With GGA-PBEsol, we obtain for BaCrF6 in R-3m (-1% biaxial strain in the (0001) plane) (remark: without LO-TO splitting) a highest zone-center phonon of 610 cm⁻¹.
With WC, we obtain for ZrPtAl in P-62m (remark: doubtful: it relaxed to a cell whose proportions differ from the given one's by over 8%) a volume of 17.6 Å³ per atom.